DFT results

PBEsol run on ordered Cs0.5Li0.5Br0.5Cl0.5 (P4/nmm) finished: E_mix (ref. CsLiBr2 and CsLiCl2, both P4/nmm) = 11.66 meV per atom